Simulation summary

rutile-phase TiO2, (110) film at +0.5% biaxial strain, space group Imma by r2SCAN+rVV10 (remark: not checked against measurements; its symmetry isn't settled) => strain energy relative to the stress-free cell 2.8 meV per formula unit, mean in-plane stress (positive if tensile) 2.6 GPa